| Crystal | Case | Functional | Remark | Result |
|---|---|---|---|---|
| MoCp2Cl2 adsorbed on Mo(110) precovered with 11.4 H per nm² | surface cell area 1.75 nm² | r2SCAN+rVV10//rev-vdW-DF2 | the same calculation in rev-vdW-DF2 missed its lab check on clean surfaces; an adsorbed state may be short-lived; it may split as it lands; it binds differently on the clean surface | change in adsorption energy from the clean surface (positive if weaker) 1.08 eV |
| N₂H₄* → NH₂NH* + H*, Ru(101̄5), 1.2 chd nm⁻² precoverage | 1.69 nm² cell, chd: 1,3-cyclohexadiene | r2SCAN+rVV10//rev-vdW-DF2 | the same calculation in rev-vdW-DF2 missed its lab check on clean surfaces' barriers; the clean surface's cell may differ in width | energy of the transition state less that on the clean surface, both relative to the gas 0.43 eV |